Simulation summary

At the rev-vdW-DF2 level, Rh(cyclo[CH2CH2CHCHCH2CHCHCH])(ads) on rhodium (111) (remark: this method missed its lab check) shows a formation energy (against Rh(s), CH4(g) and H2(g)) of 7.37 eV. According to scalar-relativistic r²SCAN, a two-atom system of uncharged Li and Re in free space (lowest electronic state found, relative to the separated-atom limit) (remark: not checked against measurements; lacks spin-orbit coupling, which matters here) has an interaction energy (1.3 Å apart) of 8.167 eV, an interaction energy (1.4 Å apart) of 5.819 eV, an interaction energy (1.5 Å apart) of 4.267 eV, an interaction energy (1.6 Å apart) of 2.872 eV, an interaction energy (1.8 Å apart) of 0.938 eV and an interaction energy (2 Å apart) of -0.118 eV. At the scalar-relativistic r²SCAN level, an isolated pair of neutral He and La atoms (lowest electronic state found, spin-unrestricted) shows a net number of unpaired spins (2 Å apart) of 3, a net number of unpaired spins (2.2 Å apart) of 3, a net number of unpaired spins (2.4 Å apart) of 3, a net number of unpaired spins (2.6 Å apart) of 3, a net number of unpaired spins (2.8 Å apart) of 3 and a net number of unpaired spins (3 Å apart) of 3. At the PBE0-D3(BJ)//ωB97X-D3(BJ) level, gaseous Hf(NEtMe)2 (name: bis(ethylmethylamido)hafnium) (remark: not checked against measurements) shows a vertical ionization energy of 5.81 eV and an adiabatic ionization energy (the cation is rearranged) of 5.07 eV. According to r2SCAN meta-GGA, an O atom (bonded to 4 Ga; 2.85 Å from the defect) at an O vacancy (charge 0; the missing O was bonded to 3 Ga; nearest metals Ga at 1.5 Å, Ga at 1.7 Å, Ga at 2.0 Å, Ga at 2.8 Å and Ga at 3.1 Å) in amorphous Ga2O3 (remark: such values missed their lab check; a learned potential made the glass) has a quadrupole coupling C_Q of ¹⁷O of 3.05 MHz and a field-gradient asymmetry η of 0.22. At the DD-r²SCAN level, a Si(Zr) center in monoclinic ZrO2 in P21/c, #14 (overall spin moment 1 μB when the defect charge is -1, 0 μB when it is -2) shows a transition level above valence band (-1/-2) of 5.46 eV and a transition level below conduction band (-1/-2) of 0.55 eV. According to ωB97M-V//ωB97X-D3(BJ), the gas-phase ligand exchange Ir(acac)(CO)2 + Al(C2H5)3 → Ir(C2H5)(CO)2 + Al(C2H5)2(acac) (acac: acetylacetonate) has a Eckart tunneling factor at the highest transition state (100 °C) of 1, a Eckart tunneling factor at the highest transition state (200 °C) of 1, a Eckart tunneling factor at the highest transition state (300 °C) of 1 and a Eckart tunneling factor at the highest transition state (400 °C) of 1. According to r²SCAN ΔSCF, a Hf atom (bonded to 5 O at 2.00 to 2.14 Å and 1 F at 2.06 Å; bonded to the added F; 3.1 Å into the amorphous HfO2 from the electrode's outer plane) at interstitial F (2.5 Å into the amorphous HfO2 from the electrode's outer plane) in a stack of amorphous HfO2 sandwiched between TiN(001) electrodes with 5.2 additional O atoms/nm² (remark: atoms' shifts narrowly missed their lab check; one small model of the interface; the stack has a lower, rebuilt form; includes a wider rearrangement of the stack; atoms move off their sites; the frozen core made Hf's shifts 21% too large in test molecules) has a core-level Hf 4f binding-energy shift (relative to the same atom without the defect) of -0.24 eV.